Within ωB97X-D3(BJ), gaseous SeO3 (name: selenium trioxide) is found to have a vibrational zero-point energy of 0.259 eV.

gaseous WHF2⁻ (triplet, anion of: difluorohydridotungsten) was studied in ωB97X-D3(BJ) (remark: a ground state's spin is unsure), where its vibrational zero-point energy equals 0.238 eV.

gaseous AlCl2(OEt)⁻ (doublet, anion of: dichloro(ethoxo)aluminium) was studied in ωB97X-D3(BJ), where its vibrational zero-point energy equals 1.992 eV.

Within ωB97X-D3(BJ), gaseous ReS (name: rhenium monosulfide) (remark: a ground state's spin is unsure) is found to have a vibrational zero-point energy of 0.034 eV and a harmonic vibrational wavenumber of 542 cm^-1.

Within ωB97X-D3(BJ), gaseous MoF2(NH2) (name: amidodifluoromolybdenum) is found to have a vibrational zero-point energy of 0.794 eV, a lowest vibrational frequency in the harmonic approximation of 150 cm^-1 and a harmonic wavenumber of the highest-frequency mode of 3648 cm^-1.

Within ωB97X-D3(BJ), gaseous TaF4Cl⁺ (doublet, cation of: chlorotetrafluorotantalum) is found to have a vibrational zero-point energy of 0.275 eV, a lowest vibrational frequency in the harmonic approximation of 37 cm^-1 and a harmonic wavenumber of the highest-frequency mode of 792 cm^-1.

gaseous Ni(MeCp)H (name: hydrido(methylcyclopentadienyl)nickel) was studied in ωB97X-D3(BJ), where its vibrational zero-point energy equals 3.210 eV.

Within ωB97X-D3(BJ), gaseous Ir(dmae)2⁻ (singlet, anion of: bis(2-dimethylaminoethoxo)iridium) (remark: more diffuse functions might bind the anion more; the ion is at best metastable) is found to have a vibrational zero-point energy of 7.883 eV.

Within ωB97X-D3(BJ), gaseous VO2Br (name: bromodioxovanadium) is found to have a vibrational zero-point energy of 0.203 eV.

gaseous SnMe(vinyl) (name: methyl(vinyl)tin) was studied in ωB97X-D3(BJ), where its vibrational zero-point energy equals 2.087 eV.

gaseous CoCl(CO)2 (name: dicarbonylchlorocobalt) was studied in ωB97X-D3(BJ), where its vibrational zero-point energy equals 0.441 eV, its lowest vibrational frequency in the harmonic approximation equals 45 cm^-1 and its harmonic wavenumber of the highest-frequency mode equals 2230 cm^-1.

Within ωB97X-D3(BJ), gaseous Sn(SH)3⁻ (singlet, anion of: tris(sulfanyl)tin) is found to have a vibrational zero-point energy of 0.731 eV, a lowest vibrational frequency in the harmonic approximation of 94 cm^-1 and a harmonic wavenumber of the highest-frequency mode of 2752 cm^-1.